HSE06 at r²SCAN's lattice predicts that the As–P complex (As_N–P_N) in GaN (C1 geometry, q = 0) has a mean distance from P to 4 Ga neighbours (for the defect's P) of 2.201 Å.